DFT results

Crystal; Space group; Case; Theory; Remark; Lowest optical-branch frequency at the BZ center (negative for an imaginary mode) [cm^-1]
SnFeSc3; Pm-3m; -; PET-OMat-S (machine-learned potential); -; 60.74
Li3AuCa; I4mm; -; DFT-PBEsol; -; 120.5
InCd2Sc3; P4/mmm; -; DFT-PBEsol; -; 83.67
Pd2La3O7; I4/mmm; -; MACE-MPA-0 (machine-learned potential); -; -142.6
Y3Fe2Au; P4/mmm; -; PET-OMat-S (machine-learned potential); -; 46.32
Au7LuCa2P3; I-4m2; -; DFT-r2SCAN; -; -48.44
C12H11Cl3CoN6; P-1; under 2 GPa; rVV10; -; 21.03
Sc3Mg5; Cmmm; -; PET-OMAD-S (machine-learned potential); -; 71.68
carbon disulfide; P42/mnm; -; DFT (LDA); -; 48.05
Mg2HgC3N6; C2/m; -; PET-OMAD-S (machine-learned potential); -; 76.78
HfZr3Ti3Tl; P3m1; -; PET-OMAD-S (machine-learned potential); -; 49.21
Ir4SiGe; Pmn21; -; SevenNet-0 (machine-learned potential); doubtful: it relaxed to a cell whose proportions differ from the given one's by over 8%; 47.64
Ti2MoCo6Ni3; R3m; -; DFT-PBEsol; -; 143.0
Sr2Al2O5; Immm; -; MACE-MPA-0 (machine-learned potential); -; -58.37
Zn2Co4HfGe; P4/mmm; -; DFT-PBEsol; -; 135.0
Sr2PtCd3Ga4; P-4m2; -; DFT-PBEsol; -; 17.39